[HSE06] Sc₄Au₃Sn [R-3m], zinc substitutional on tin (Zn_Sn), on 1 of 4 sublattice sites: density of states within about 0.4 eV of the Fermi level = 0.491 states/eV per atom
[r²SCAN] WAl₅ [P6₃22], iridium substitutional on aluminum (Ir_Al) (site 3 of 3), on 1 of 30 sublattice sites: density of states within about 0.4 eV of the Fermi level = 0.259 states/eV per atom
[PBEsol] Mg₆ZnGa [Amm2], neutral missing magnesium atom (v_Mg) (site 2 of 4), supercell of 32 atoms: density of states within about 0.4 eV of the Fermi level = 0.362 states/eV per atom
[HSE06] Nb₄Co₃RuAl₂ [C2]: density of states within about 0.4 eV of the Fermi level = 0.550 states/eV per atom
[r²SCAN] IrGe₄ [P3₁21], calcium substitutional on iridium (Ca_Ir), on 1 of 6 sublattice sites: density of states within about 0.4 eV of the Fermi level = 0.287 states/eV per atom
[HISS] TiIrSi [P31m], neutral titanium on the iridium site (Ti_Ir), supercell of 27 atoms (remark: doubtful: the average over energy may be far from the value at the Fermi level itself, and can even change the other way): density of states within about 0.4 eV of the Fermi level = 0.289 states/eV per atom
[mBEEF] ordered Sn₀.₂Ge₀.₂Si₀.₆ [C2/m], neutral missing silicon atom (v_Si) (next to 1 Ge and 3 Sn), supercell of 30 atoms: density of states within about 0.4 eV of the Fermi level = 0.186 states/eV per atom
[HSE06] Mg₃HfTi₂Pd₆ [Cmmm]: density of states within about 0.4 eV of the Fermi level = 0.513 states/eV per atom